Task: estimate the r2SCAN+rVV10 result for orthorhombic Fr₂SbH [#63].
Answer: bulk modulus 13 GPa

Q: What does PBEsol give for orthorhombic Mo₃CrRh₁₁Pt [#38]?
A: The bulk modulus is 295 GPa.

Task: estimate the r2SCAN+rVV10 result for monoclinic HgZn₃Se₃S [#8].
Answer: bulk modulus 67 GPa

Q: What does r²SCAN give for KAl3Si [I4mm]?
A: The bulk modulus is 55 GPa.

Q: What does r²SCAN give for hexagonal Cs₂Ti₂NbTe₅ [#187]?
A: The bulk modulus is 41 GPa.

Task: estimate the r2SCAN+rVV10 result for rhombohedral Tl(OH)₃ [#148].
Answer: bulk modulus 73 GPa

Q: What does r2SCAN+U give for tetragonal ZnV₂O₄ [#88]?
A: The bulk modulus is 188 GPa.

Task: estimate the r²SCAN result for cubic Ba₇Mo₄Tc₄O₂₄ [#215].
Answer: bulk modulus 188 GPa

Task: estimate the r²SCAN result for ZnO [F-43m].
Answer: bulk modulus 150 GPa
As measured, ZnO (wurtzite, P63mc) has a bulk modulus of 142.4 GPa.

Q: What does r²SCAN give for rhombohedral NaRuO₃ [#167]?
A: The bulk modulus is 174 GPa.

Q: What does r²SCAN give for orthorhombic BaBi₂O₅ [#63]?
A: The bulk modulus is 99 GPa.

Q: What does r²SCAN give for orthorhombic trizinc bis(orthophosphate) [#41]?
A: The bulk modulus is 81 GPa.

Task: estimate the r²SCAN result for orthorhombic Be₂₃Si₅N₂₂ [#25].
Answer: bulk modulus 239 GPa

Task: estimate the r²SCAN result for monoclinic Ba₃RuO₆ [#14].
Answer: bulk modulus 96 GPa

Task: estimate the r²SCAN result for tetragonal K₅Sr₄Ta₅Tc₄O₂₇ [#123].
Answer: bulk modulus 187 GPa

Q: What does r²SCAN give for trigonal YMnNi₂Ge₂ [#164]?
A: The bulk modulus is 123 GPa.